First-principles data

| Compound | Theory | Interface energy [J m-2] |
|---|---|---|
| PtAl2/O-terminated diamond(110) Schottky junction | r²SCAN | -3.13 |
| Ni2Si/Si(110) Schottky junction, with interfacial C | r²SCAN | 1.23 |
| LaSe/β-Ga2O3(001) Schottky junction | r²SCAN | -1.51 |
| Ni2Si on Si(110), with segregated Ti | r²SCAN | 0.71 |
| ErSi/Si(110) Schottky junction, with interfacial Ga | r²SCAN | 0.95 |
| ZrBi/AlN(10-10) Schottky junction | r²SCAN | 1.75 |
| CoSi/Si(110) Schottky junction, with interfacial Hf | r²SCAN | 1.04 |
| TaSi2/Si(111) Schottky junction, with interfacial Pt | r²SCAN | 1.21 |
| PtSn2/InGaP2(001) Schottky junction | r²SCAN | 0.76 |
| HfSn/AlGaSb2(110) Schottky junction | r²SCAN | 1.03 |
| MoB/GaAs(100) Schottky junction | r²SCAN | 1.88 |
| AuAl2/6H-SiC(0001) Schottky junction | r²SCAN | 1.93 |